Calculated properties

A neutral Ca vacancy in Ca2Cu2Zn15 (R-3m) (Ca-rich) was studied in DFT-r2SCAN, where its ΔEf equals 2.95 eV.